Simulation summary

formula	symmetry	functional	remark	heat of formation [eV per atom]
Hf2PbC	P63/mmc	PET-OMat-S (machine-learned potential)	-	-0.66
CaLaIr4As4 (calcium lanthanum iridium arsenide)	P4/mmm	PET-MAD-S 1.6 (machine-learned potential)	-	-0.72
Ag2ZnIn2S5	Cm	DFT-r2SCAN	-	-0.64
ordered Cu2Cd0.5Hg0.5Br4	Amm2	PET-OMat-S (machine-learned potential)	-	-0.55
Nb-Al-Pb compound Nb6AlPb	Pm-3	PET-MAD-S 1.6 (machine-learned potential)	-	-0.11
GeS2Se2W	C2/m	DFT (LDA)	doubtful: it includes the strain energy of another functional's geometry	-0.37
ordered SnS0.2Se1.6Te0.2	P3m1	DFT (LDA)	doubtful: it includes the strain energy of another functional's geometry	-0.30
LuSc3C3 (lutetium scandium carbide)	Cc	DFT-HSE06	doubtful: it includes the strain energy of another functional's geometry	-0.58